Na₃AgIn₂ [Fd-3m, #227]; optB88-vdW; electronic density of states near the Fermi level (within about 0.4 eV) 0.337 states/eV per atom
GdLi [Pm-3m, #221]; PBEsol; mean Fermi velocity ⟨vF⟩ 2.589 10⁵ m/s; largest atomic spin magnetic moment 7.013 μ_B
FeBr2, sheet; HSEsol (remark: doubtful: this k-mesh is coarse for a metal); work function Φ 5.4 eV
Cr₂Al, slab cut parallel to the (110) plane, about 8 Å thick, with Si for the outermost Al; PBEsol; electronic density of states near the Fermi level (within about 0.2 eV) 0.853 states/eV per atom
CdZnCl₄ [C2/m, #12], atomically thin sheet, 2 layers; r2SCAN+D3(BJ); computed minimum vertical band gap 4.556 eV
Au₃Cd₂ [C2/m, #12], (001) slab, 14.2 Å film; PW91; computed bandgap energy 0.0 eV
CdHgTe₂ [P3m1, #156], Au_Hg, 1 in 9; PET-OMAD-S+D3(BJ) (machine-learned potential); energy of substitution 0.7 eV
PbCdSeTe [R3m, #160], v_Cd⁰, 28-atom cell, from the pure elements; LDA (remark: doubtful: it includes the strain energy of another functional's geometry); energy of formation 1.6 eV